Simulation summary

When monoclinic CsAlP$_2$TeS$_6$ [C2, monoclinic] is calculated with r2SCAN+rVV10, the quadrupole coupling size (Al) is 2.18 MHz, the highest NQR line (Al) is 0.628 MHz, the field gradient Vzz (P) is 0.32 ×10²¹ V/m², the field gradient's asymmetry (P) is 0.99, the field gradient Vzz (Te) is -83.3 ×10²¹ V/m² and the field gradient's asymmetry (Te) is 0.29.
We ran DFT (r2SCAN) on rhombohedral Sc$_4$Cu$_2$ZnGa [R$\bar{3}$m, rhombohedral] and found that its quadrupole coupling size (Zn) is 0.179 MHz, its highest NQR line (Zn) is 0.054 MHz, its field gradient Vzz (Ga) is -0.05 ×10²¹ V/m², its field gradient's asymmetry (Ga) is 0.00, its quadrupole coupling size (Ga) is 0.200 MHz and its highest NQR line (Ga) is 0.100 MHz.
When La2ScZrP4 [P2/m] is calculated with DFT (r2SCAN), the quadrupole coupling size (Zr) is 5.35 MHz and the highest NQR line (Zr) is 1.53 MHz.
When hexagonal KMgP$_3$O$_9$ [P$\bar{6}$c2, hexagonal] is calculated with DFT (r2SCAN), the quadrupole coupling size (Mg) is 0.934 MHz, the highest NQR line (Mg) is 0.280 MHz, the field gradient Vzz (P) is -7.73 ×10²¹ V/m² and the field gradient's asymmetry (P) is 0.90.
We ran DFT (r2SCAN) on trigonal ScMg$_2$Rh$_3$ [P$\bar{3}$m1, trigonal] and found that its quadrupole coupling size (Mg) is 0.551 MHz and its highest NQR line (Mg) is 0.165 MHz.
We ran DFT (r2SCAN) on MgGa [Cmcm] and found that its quadrupole coupling size (Ga) is 22.4 MHz and its highest NQR line (Ga) is 11.2 MHz.
We ran DFT (r2SCAN) on Sc2Zr2Ir3 [R-3m] and found that its quadrupole coupling size (Zr) is 29.9 MHz and its highest NQR line (Zr) is 8.96 MHz.
We ran DFT (r2SCAN) on orthorhombic Ti$_2$PdPt$_5$ [Pbam, orthorhombic] and found that its quadrupole coupling size (Pd) is 93.2 MHz and its highest NQR line (Pd) is 27.9 MHz.
We ran DFT (r2SCAN) on trigonal Sr$_2$PdIn$_6$ [P$\bar{3}$m1, trigonal] and found that its quadrupole coupling size (In) is 114 MHz and its highest NQR line (In) is 18.5 MHz.
We ran r2SCAN+rVV10 on trigonal CsLiSnBr$_6$ [P312, trigonal] and found that its quadrupole coupling size (Br) is 282 MHz and its highest NQR line (Br) is 142 MHz.
When Rb2NaScSb2 [Ibam] is calculated with r2SCAN+rVV10, the quadrupole coupling size (Na) is 1.97 MHz, the highest NQR line (Na) is 1.10 MHz, the field gradient Vzz (Sc) is -1.99 ×10²¹ V/m², the field gradient's asymmetry (Sc) is 0.29, the quadrupole coupling size (Sc) is 10.6 MHz and the highest NQR line (Sc) is 2.25 MHz.
We ran DFT (r2SCAN) on rhombohedral Mg$_2$ZrNi$_9$ [R$\bar{3}$m, rhombohedral] and found that its quadrupole coupling size (Zr) is 35.8 MHz and its highest NQR line (Zr) is 10.7 MHz.